DFT results

1. cesium lithium silver telluride Cs3LiAg2Te3 (space group Amm2, orthorhombic): r²SCAN+rVV10 lowest optical phonon frequency ω_opt(Γ) 33 1/cm, highest Γ-point phonon frequency including LO–TO splitting 353 1/cm
2. elpasolite Cs2KLuF6: r²SCAN+rVV10 lowest optical phonon frequency ω_opt(Γ) -34 1/cm, highest Γ-point phonon frequency including LO–TO splitting 511 1/cm
3. KBO2 (space group R-3c, rhombohedral): r²SCAN+rVV10 lowest optical phonon frequency ω_opt(Γ) 56 1/cm, highest Γ-point phonon frequency including LO–TO splitting 1550 1/cm
4. lithium zinc chloride Li2ZnCl4 (space group I-42m, tetragonal): r²SCAN+rVV10 lowest optical phonon frequency ω_opt(Γ) 87 1/cm, highest Γ-point phonon frequency including LO–TO splitting 427 1/cm, average frequency of the IR-active modes 186 1/cm
5. thallium lead iodide TlPbI3 (space group Cmcm, orthorhombic): r²SCAN+rVV10 lowest optical phonon frequency ω_opt(Γ) 14 1/cm, highest Γ-point phonon frequency including LO–TO splitting 119 1/cm, average frequency of the IR-active modes 46 1/cm
6. ZrTi(CN2)N2 (space group P3m1, trigonal): r²SCAN+rVV10 lowest optical phonon frequency ω_opt(Γ) 145 1/cm, highest Γ-point phonon frequency including LO–TO splitting 2233 1/cm
7. potassium sodium beryllium fluoride KNaBe2F6 (space group C2/c, monoclinic): r²SCAN+rVV10 lowest optical phonon frequency ω_opt(Γ) 35 1/cm, highest Γ-point phonon frequency including LO–TO splitting 1054 1/cm
8. LuBi2S4Cl (space group C2/m, monoclinic): r²SCAN+rVV10 lowest optical phonon frequency ω_opt(Γ) 39 1/cm, highest Γ-point phonon frequency including LO–TO splitting 316 1/cm, average frequency of the IR-active modes 59 1/cm
9. TlAsS2 (space group R-3m): r²SCAN+rVV10 lowest optical phonon frequency ω_opt(Γ) -87 1/cm, highest Γ-point phonon frequency including LO–TO splitting 282 1/cm
10. Rb2SeI2Br4 (space group I4/m, tetragonal): r²SCAN+rVV10 lowest optical phonon frequency ω_opt(Γ) 14 1/cm, highest Γ-point phonon frequency including LO–TO splitting 238 1/cm
11. indium tin iodide InSn2I5 (space group I4/mcm, tetragonal): r²SCAN+rVV10 lowest optical phonon frequency ω_opt(Γ) -30 1/cm, highest Γ-point phonon frequency including LO–TO splitting 147 1/cm
12. K3Ba3SbP2 (space group P-62m, hexagonal): r²SCAN+rVV10 lowest optical phonon frequency ω_opt(Γ) 8 1/cm, highest Γ-point phonon frequency including LO–TO splitting 222 1/cm, average frequency of the IR-active modes 8 1/cm
13. Sr4As2O (space group I4/mmm, tetragonal): r²SCAN+rVV10 lowest optical phonon frequency ω_opt(Γ) 60 1/cm, highest Γ-point phonon frequency including LO–TO splitting 404 1/cm, average frequency of the IR-active modes 72 1/cm
14. (NO2)BrF6 (space group C2/m): r²SCAN+D4 lowest optical phonon frequency ω_opt(Γ) 44 1/cm, highest Γ-point phonon frequency including LO–TO splitting 2449 1/cm
15. β-As2Te3 (space group R-3m): r²SCAN+rVV10 lowest optical phonon frequency ω_opt(Γ) 15 1/cm, highest Γ-point phonon frequency including LO–TO splitting 206 1/cm, average frequency of the IR-active modes 15 1/cm
16. Hg(CN)2 (space group I-42d): r²SCAN+rVV10 lowest optical phonon frequency ω_opt(Γ) 37 1/cm, highest Γ-point phonon frequency including LO–TO splitting 2259 1/cm
17. simmonsite Na2LiAlF6: r²SCAN+rVV10 lowest optical phonon frequency ω_opt(Γ) 100 1/cm, highest Γ-point phonon frequency including LO–TO splitting 707 1/cm
18. AgSb2Se3Cl (space group P21/m): r²SCAN+rVV10 lowest optical phonon frequency ω_opt(Γ) 34 1/cm, highest Γ-point phonon frequency including LO–TO splitting 210 1/cm
19. Bi2TeO6 (space group P21/c, monoclinic): r²SCAN+D4 lowest optical phonon frequency ω_opt(Γ) 33 1/cm, highest Γ-point phonon frequency including LO–TO splitting 797 1/cm, smallest eigenvalue of the total (electronic + ionic) static dielectric tensor 21.82
20. AgBSe2 (space group I-42d, tetragonal): r²SCAN+rVV10 lowest optical phonon frequency ω_opt(Γ) 23 1/cm, highest Γ-point phonon frequency including LO–TO splitting 605 1/cm
21. zirconium chloride ZrCl3 (space group P63/mcm, hexagonal): r²SCAN+D4 lowest optical phonon frequency ω_opt(Γ) -99 1/cm, maximum zone-center phonon frequency without the nonanalytic correction 323 1/cm
22. SiO(SO4) (space group C2/c, monoclinic): r²SCAN+rVV10 lowest optical phonon frequency ω_opt(Γ) 67 1/cm, maximum zone-center phonon frequency without the nonanalytic correction 1230 1/cm
23. KSbTe2 (space group R-3m, rhombohedral): r²SCAN+rVV10 lowest optical phonon frequency ω_opt(Γ) 64 1/cm, highest Γ-point phonon frequency including LO–TO splitting 170 1/cm
24. RbNa2Nb3O9 (space group Pmc21): r²SCAN+rVV10 lowest optical phonon frequency ω_opt(Γ) 44 1/cm, highest Γ-point phonon frequency including LO–TO splitting 923 1/cm